Crystal & Symmetry & Theory & Calculated VBM–CBM gap [eV] \\
\hline
CdHgBeZnS$_4$ & No. 8 & LDA & 0.62 \\